Computed values

crystal, space group, case, method, result
ordered Hf0.5Zr0.5C, "R-3m, rhombohedral", -, r2SCAN, unit-cell edge length a 3.306 Å; c lattice constant 16.20 Å
Sb2SSeTe, "R3m, rhombohedral", "Te(S)× defect, 35-site supercell", PBE+D3(BJ), average outward breathing displacement of the defect's nearest neighbours 0.147 Å; largest displacement magnitude among host-lattice atoms 0.160 Å
ordered ZnS0.5Te0.5, "P3m1, trigonal", -, PBE, ω_max(Γ) of the simulation cell 284.5 cm^-1
ZnCdSSe, "Pmc2_1, orthorhombic", "(010) face, t_film = 21.1 Å", r2SCAN, E_vac − E_VBM 5.9 eV